Simulation summary

Q: What does rev-vdW-DF2 give for an antiparallel HfS2 homobilayer with an interlayer registry midway between AbC AcB and AbC BaC (biaxial strain ε = +2%, site order: bottom to top, uppercase = anion) (remark: not checked against measurements; sensitive to the choice of valence shells)?
A: The energy relative to AbC AcB stacking is 12.27 meV per unit cell and the interlayer spacing between the facing atomic planes is 3.112 Å.

Task: estimate the r²SCAN + one-dimensional multiphonon theory with HSE06 coupling result for substitutional Pt on the Ga site in IGZO (InGaZnO4) (space group P2/m, #10) (cation-ordered structure, total magnetic moment 1 μB for q = 0 and 0 μB for q = -1) (remark: from an extrapolated curve; other routes probably dominate; such values missed their lab check badly, and real capture can be far faster).
Answer: direct multiphonon capture cross-section at 300 K (hole capture at charge -1) 1.5e-16 cm²

Q: What does harmonic transition-state theory on optB88-vdW//rev-vdW-DF2 give for N(CH3)2* → CH3NCH2* + H* on the Si-terminated tetragonal WSi2(112) surface (remark: the same calculation in rev-vdW-DF2 missed its lab check on barriers; the surface itself rearranges)?
A: The log10 of the backward rate constant in s⁻¹ (300 °C, per site at unit coverages) is 5.1.

Task: estimate the r²SCAN+rVV10 result for the etch step (*Si)2(*SiF)GeF + F(g) → (*Si)2GeF2 + *SiF• (F• breaking the Ge-Si dimer bond, from the Ge side; Ge in place of the reacting Si atom) on Si(100)-(2×1):F with one F on each dimer atom (1.18 nm² surface cell) (remark: this method missed its lab check on barriers; no saddle was found; semilocal DFT tends to lower or remove radicals' barriers).
Answer: activation barrier (from the start of the path) 0.00 eV